BaSrHf₂O₆ in Imm2, orthorhombic by mBJ -> calculated widest DOS gap near the Fermi level EF 5.334 eV, calculated HOMO-LUMO gap 5.334 eV